Simulation summary

DFT (r2SCAN) run on C2/m β-Ga₂O₃ with 8.33% Re-for-Ga substitution (3.2×10²¹ dopants per cm³), ordered array of neutral impurities, 6 nearest-neighbor O, pure host's r2SCAN lattice, spin-orbit coupling neglected (remark: the same calculation in HSE06 missed its lab check; dopant states pin the Fermi level, so the carrier count is an estimate) finished: shift of the absorption onset to higher energy on filling the rigid bands of the undoped host with as many electrons = 0.664 eV, m*e,opt of the undoped host in the RBA at matched carrier density = 0.359 m₀, unscreened free-carrier plasma energy from rigid filling of the undoped host's conduction bands to the same electron concentration = 1.26 eV
TASK on r2SCAN geometries run on CdSe:Cl (wurtzite, P63mc) with Cl_Se on 6.25% of the Se sublattice, 1.1×10²¹ cm⁻³, ordered neutral dopants, r2SCAN+rVV10 lattice parameters of the pristine host, spin-orbit coupling neglected (remark: the same calculation in HSE06 missed its lab check) finished: shift of the absorption onset to higher energy on filling the rigid bands of the undoped host with as many electrons = 1.403 eV, m*e,opt of the undoped host in the RBA at matched carrier density = 0.474 m₀, unscreened free-carrier plasma energy from rigid filling of the undoped host's conduction bands to the same electron concentration = 1.79 eV
LAK on r2SCAN+rVV10 geometries run on γ-InSe (R3m) with Cd on 2% of the In sites (3.4×10²⁰ cm⁻³), bulk layered crystal, periodic array of neutral dopants, site beside 3 Se and 1 In (in its layer's upper half, along z), at the undoped r2SCAN+rVV10 lattice, site symmetry 3m, no spin-orbit coupling (remark: the same calculation in HSE06 missed its lab check; another form is close in energy, and other methods may prefer it) finished: upward shift of the absorption onset energy = 0.431 eV, optical (conductivity) effective mass of holes = 0.515 m₀, unscreened plasma frequency = 0.954 eV
LAK on r2SCAN geometries run on Cd-site-doped CdTe (F-43m) with 4.5×10²⁰ Al atoms per cm³ (3.12% of that sublattice), ordered neutral dopants, r2SCAN+rVV10 lattice parameters of the pristine host, spin-orbit coupling neglected (remark: the same calculation in HSE06 missed its lab check) finished: shift of the absorption onset to higher energy on filling the rigid bands of the undoped host with as many electrons = 1.079 eV, m*e,opt of the undoped host in the RBA at matched carrier density = 0.356 m₀, unscreened free-carrier plasma energy from rigid filling of the undoped host's conduction bands to the same electron concentration = 1.32 eV
LAK on r2SCAN geometries run on P-4m2 GaAlAs₂ with 3.4×10²⁰ Mg atoms/cm³ occupying 3.12% of the Ga positions, ordered-alloy model without spin-orbit coupling, periodic arrangement of neutral dopant atoms, undoped bulk r2SCAN cell dimensions (remark: the same calculation in HSE06 missed its lab check) finished: upward shift of the absorption onset energy = 0.145 eV, optical (conductivity) effective mass of holes = 0.514 m₀, unscreened plasma frequency = 0.958 eV
TASK on r2SCAN geometries run on Te-site-doped CdTe (F-43m) with 9.0×10²⁰ P atoms per cm³ (6.25% of that sublattice), ordered neutral dopants, r2SCAN+rVV10 lattice parameters of the pristine host, spin-orbit coupling neglected (remark: the same calculation in HSE06 missed its lab check) finished: upward shift of the absorption onset energy = 0.300 eV, optical (conductivity) effective mass of holes = 0.648 m₀, unscreened plasma frequency = 1.39 eV
LAK on r2SCAN geometries run on Ga-site-doped InGaZnO₄ (R3m, Ta/(Ta + Ga) = 4 at.%, N_Ta = 4.9×10²⁰ cm⁻³), crystalline, separate Ga and Zn layers, periodic dopants (q = 0), undoped r2SCAN cell, w/o SOC (remark: the same calculation in HSE06 missed its lab check) finished: shift of the absorption onset to higher energy on filling the rigid bands of the undoped host with as many electrons = 1.119 eV, m*e,opt of the undoped host in the RBA at matched carrier density = 0.417 m₀, unscreened free-carrier plasma energy from rigid filling of the undoped host's conduction bands to the same electron concentration = 1.80 eV
TASK on r2SCAN geometries run on ZnSe (F-43m) with I on 6.25% of the Se sites (1.4×10²¹ cm⁻³), periodic array of neutral dopants, at the undoped r2SCAN lattice, no spin-orbit coupling (remark: the same calculation in HSE06 missed its lab check; the sampled k-points may miss some valleys) finished: shift of the absorption edge to higher energy in the dopant-free host with the same number of extra electrons in jellium = 1.284 eV, optical effective mass for the same electron doping modelled by a uniform neutralising background instead of dopants = 0.426 m₀, Drude plasma frequency of the pristine host with the same electron concentration and a uniform compensating background = 2.11 eV
DFT (r2SCAN) run on ZnO:P (P63mc, [P] = 1.2×10²¹ cm⁻³, 2.78% of Zn sites), neutral dopants in periodic images, cell of undoped host at r2SCAN, Cs, no SOC (remark: the same calculation in HSE06 missed its lab check; another form is close in energy, and other methods may prefer it) finished: shift of the absorption onset to higher energy on filling the rigid bands of the undoped host with as many electrons = 1.353 eV, m*e,opt of the undoped host in the RBA at matched carrier density = 0.470 m₀, unscreened free-carrier plasma energy from rigid filling of the undoped host's conduction bands to the same electron concentration = 1.86 eV
DFT (r2SCAN) run on In-doped MgZnO₂ (Pmc2₁), 6.25% In_Mg, 1.3×10²¹ cm⁻³, ordered-alloy model without spin-orbit coupling, periodic arrangement of neutral dopant atoms, undoped bulk r2SCAN cell dimensions (remark: the same calculation in HSE06 missed its lab check) finished: shift of the absorption onset to higher energy on filling the rigid bands of the undoped host with as many electrons = 1.109 eV, m*e,opt of the undoped host in the RBA at matched carrier density = 0.506 m₀, unscreened free-carrier plasma energy from rigid filling of the undoped host's conduction bands to the same electron concentration = 1.90 eV
TASK on r2SCAN geometries run on InSb (F-43m) with Hg on 3.12% of the In sites (4.5×10²⁰ cm⁻³), periodic array of neutral dopants, at the undoped r2SCAN+rVV10 lattice, no spin-orbit coupling (remark: the same calculation in HSE06 missed its lab check) finished: upward shift of the absorption onset energy = 0.334 eV, optical (conductivity) effective mass of holes = 0.361 m₀, unscreened plasma frequency = 1.31 eV
TASK on r2SCAN geometries run on GaSb (space group F-43m) doped with Sn to 1.1×10²¹ cm⁻³ (6.25% substitution of Ga), ordered neutral dopants, r2SCAN+rVV10 lattice parameters of the pristine host, spin-orbit coupling neglected (remark: the same calculation in HSE06 missed its lab check; the sampled k-points may miss some valleys) finished: shift of the absorption edge to higher energy in the dopant-free host with the same number of extra electrons in jellium = 0.744 eV, optical effective mass for the same electron doping modelled by a uniform neutralising background instead of dopants = 0.202 m₀, Drude plasma frequency of the pristine host with the same electron concentration and a uniform compensating background = 2.74 eV
HSE06 on r2SCAN geometries run on Al-doped MgZnO₂ (Pmc2₁), 6.25% Al_Mg, 1.3×10²¹ cm⁻³, ordered-alloy model without spin-orbit coupling, periodic arrangement of neutral dopant atoms, undoped bulk r2SCAN cell dimensions (remark: this method missed its lab check) finished: shift of the absorption onset to higher energy on filling the rigid bands of the undoped host with as many electrons = 1.117 eV, m*e,opt of the undoped host in the RBA at matched carrier density = 0.488 m₀, unscreened free-carrier plasma energy from rigid filling of the undoped host's conduction bands to the same electron concentration = 1.93 eV
TASK on r2SCAN geometries run on Ga-site-doped GaSb (F-43m) with 5.5×10²⁰ Si atoms per cm³ (3.12% of that sublattice), ordered neutral dopants, r2SCAN+rVV10 lattice parameters of the pristine host, spin-orbit coupling neglected (remark: the same calculation in HSE06 missed its lab check) finished: shift of the absorption onset to higher energy on filling the rigid bands of the undoped host with as many electrons = 0.606 eV, m*e,opt of the undoped host in the RBA at matched carrier density = 0.176 m₀, unscreened free-carrier plasma energy from rigid filling of the undoped host's conduction bands to the same electron concentration = 2.08 eV
r2SCAN on r2SCAN+rVV10 geometries run on γ-InSe (R3m) with As on 3.12% of the Se sites (5.3×10²⁰ cm⁻³), bulk layered crystal, periodic array of neutral dopants, site beside 3 In (in its layer's lower half, along z), at the undoped r2SCAN+rVV10 lattice, site symmetry 3m, no spin-orbit coupling (remark: the same calculation in HSE06 missed its lab check; another form is close in energy, and other methods may prefer it) finished: Burstein–Moss shift of the undoped host at the same hole concentration in the rigid-band approximation = 0.611 eV, rigid-band m*_opt of the dopant-free host at matched hole concentration = 0.548 m₀, ħω_p (unscreened, undoped host in the RBA, equal hole density) = 1.16 eV
LAK on r2SCAN geometries run on Se-site-doped ZnSe (F-43m) with 3.4×10²⁰ Cl atoms per cm³ (1.56% of that sublattice), periodic dopants in charge state q = 0, undoped lattice parameters from r2SCAN, w/o SOC (remark: the same calculation in HSE06 missed its lab check) finished: shift of the absorption onset to higher energy on filling the rigid bands of the undoped host with as many electrons = 0.876 eV, m*e,opt of the undoped host in the RBA at matched carrier density = 0.312 m₀, unscreened free-carrier plasma energy from rigid filling of the undoped host's conduction bands to the same electron concentration = 1.23 eV
DFT (r2SCAN) run on GaAlAs2 (P-4m2) with Si on 6.25% of the As sites (1.4×10²¹ cm⁻³), ordered alloy, periodic array of neutral dopants, at the undoped r2SCAN lattice, no spin-orbit coupling (remark: the same calculation in HSE06 missed its lab check) finished: upward shift of the absorption onset energy = 0.288 eV, optical (conductivity) effective mass of holes = 0.502 m₀, unscreened plasma frequency = 1.94 eV
LAK on r2SCAN geometries run on Sb-site-doped GaSb (F-43m) with 5.5×10²⁰ S atoms per cm³ (3.12% of that sublattice), ordered neutral dopants, r2SCAN+rVV10 lattice parameters of the pristine host, spin-orbit coupling neglected (remark: the same calculation in HSE06 missed its lab check; the sampled k-points may miss some valleys) finished: shift of the absorption edge to higher energy in the dopant-free host with the same number of extra electrons in jellium = 0.494 eV, optical effective mass for the same electron doping modelled by a uniform neutralising background instead of dopants = 0.178 m₀, Drude plasma frequency of the pristine host with the same electron concentration and a uniform compensating background = 2.06 eV
LAK on r2SCAN geometries run on Te-site-doped ZnTe (F-43m) with 2.8×10²⁰ As atoms per cm³ (1.56% of that sublattice), ordered neutral dopants, r2SCAN+rVV10 lattice parameters of the pristine host, spin-orbit coupling neglected (remark: the same calculation in HSE06 missed its lab check) finished: upward shift of the absorption onset energy = 0.146 eV, optical (conductivity) effective mass of holes = 0.538 m₀, unscreened plasma frequency = 0.844 eV
LAK on r2SCAN geometries run on P6_3mc InN with a substitutional O_N concentration of 8.9×10²⁰ cm⁻³ (2.78% of N sites), periodic dopants in charge state q = 0, undoped lattice parameters from r2SCAN, w/o SOC (remark: the same calculation in HSE06 missed its lab check) finished: shift of the absorption onset to higher energy on filling the rigid bands of the undoped host with as many electrons = 1.673 eV, m*e,opt of the undoped host in the RBA at matched carrier density = 0.413 m₀, unscreened free-carrier plasma energy from rigid filling of the undoped host's conduction bands to the same electron concentration = 1.72 eV
LAK on r2SCAN geometries run on Zn2SnO4 (P4122) with Sb on 3.12% of the Zn sites (7.7×10²⁰ cm⁻³), periodic array of neutral dopants, site beside 4 O, at the undoped r2SCAN lattice, site symmetry 2, no spin-orbit coupling (remark: the same calculation in HSE06 missed its lab check) finished: shift of the absorption onset to higher energy on filling the rigid bands of the undoped host with as many electrons = 0.942 eV, m*e,opt of the undoped host in the RBA at matched carrier density = 0.400 m₀, unscreened free-carrier plasma energy from rigid filling of the undoped host's conduction bands to the same electron concentration = 1.63 eV
TASK on r2SCAN geometries run on Ge (Fd-3m) doped with 0.781 at.% substitutional Cd (3.4×10²⁰ cm⁻³), periodically repeated neutral dopants, lattice constants fixed at the undoped r2SCAN values, no SOC, L-point conduction band edge (remark: the same calculation in HSE06 missed its lab check) finished: optical band gap widening (undoped host, same hole concentration, jellium background) = 0.668 eV, hole optical effective mass (undoped host, same hole concentration, jellium background) = 0.268 m₀, unscreened Drude plasma frequency of the pure host with equivalent jellium-compensated hole doping = 1.87 eV
LAK on r2SCAN geometries run on InGaZnO₄ (space group R3m) doped with 1.4×10²¹ cm⁻³ Ge on 11.1% of the Zn sites, crystal with separate Ga and Zn layers, neutral dopants in a periodic supercell, undoped r2SCAN lattice parameters, Cs site symmetry, without SOC (remark: the same calculation in HSE06 missed its lab check) finished: shift of the absorption onset to higher energy on filling the rigid bands of the undoped host with as many electrons = 1.854 eV, m*e,opt of the undoped host in the RBA at matched carrier density = 0.627 m₀, unscreened free-carrier plasma energy from rigid filling of the undoped host's conduction bands to the same electron concentration = 2.45 eV
DFT (r2SCAN) run on Fd-3m germanium host with zinc impurities at 3.12% occupancy of the Ge site (1.4×10²¹ cm⁻³), periodically repeated neutral dopants, lattice constants fixed at the undoped r2SCAN values, no SOC, L-point conduction band edge (remark: the same calculation in HSE06 missed its lab check) finished: optical band gap widening (undoped host, same hole concentration, jellium background) = 1.296 eV, hole optical effective mass (undoped host, same hole concentration, jellium background) = 0.363 m₀, unscreened Drude plasma frequency of the pure host with equivalent jellium-compensated hole doping = 3.22 eV